tetragonal Ni34Re3O40 [I4/mmm, No. 139] was studied in r2SCAN+U, where its computed band gap with spin-orbit coupling equals 1.69 eV. SnTe [Pm-3m] was studied in r2SCAN+rVV10, where its density equals 7.12 g/cm³, its energy above competing phases equals 286 meV/atom, its cohesive energy equals 2.95 eV/atom and its states at Fermi level equals 0.65 per eV per atom. As measured, SnTe (Fm-3m) has a density of 6.44 g/cm³ and a cohesive energy of 568 kJ/mol (heats of formation).